[GGA-PBEsol] TiFePt3Ni3 (P-4m2) (remark: doubtful: it includes the strain energy of another functional's geometry): heat of formation = -0.45 eV per atom
[r²SCAN] Sr2AlTaO6 (C2/m), +3% uniaxial strain along [010]: theoretical E_gap = 3.99 eV
[r²SCAN] InGaSbAs (R3m): density of states at the Fermi energy = 0.063 states/eV per atom
[PBE+D3(BJ)] SbTaC2 (P3m1): volume per atom = 17.0 Å3/atom
[LDA] MoP (I41md): D_calc = 7.508 g/cm^3, ⟨d_NN⟩ = 2.428 Å, a-axis lattice constant = 3.182 Å, cell length c = 11.09 Å, mean distance d_avg of the 6 nearest atoms from the Mo site = 2.435 Å; vs measured: MoP (hexagonal, P-6m2): density 7.34 g/cm³ (298 K)
[AM05] cubic perovskite SrNbO3 (Pm-3m), +2.4% biaxial strain in the (001) plane (remark: doubtful: it includes the strain energy of another functional's geometry): strain energy per atom = 30.62 meV/atom
[MS2] BN (Fm-3m): E − E_WZ = 1857 meV/atom
[rigid-ion Morse (force field)] BaSrTi2O6 (Fm-3m), +1% biaxial strain in the (111) plane: volume per atom = 12.7 Å3/atom
[LAK] InBN2 (P3m1): hole effective mass (harmonic mean over directions) = 0.469 m₀
[GGA-PBE] Sr2BiTaO6 (Amm2), +1% biaxial strain in the (010) plane: theoretical E_gap = 1.12 eV
[GGA-PBEsol] RuFe3C4 (R3) (remark: doubtful: the gap is so narrow that the bands may be inverted): hole effective mass (harmonic mean over directions) = 1.567 m₀
[GGA-PBEsol] Na2H6SnO6, sheet: electron effective mass = 0.58 m₀
[PET-OMAD-S+D3(BJ) (machine-learned potential)] HfSnS2Se2 (Pm): volume per atom = 22.2 Å3/atom
[r2SCAN+rVV10] PbCdSSe (R3m), +1.5% biaxial strain in the (0001) plane: volume per atom = 24.9 Å3/atom
[WC] GaYN2 (R3m): electron effective mass = 0.15 m₀
[MACE-MPA-0+D3(BJ) (machine-learned potential)] W4S5Se3 (P3m1), -2% biaxial strain in the (0001) plane: volume per atom = 18.1 Å3/atom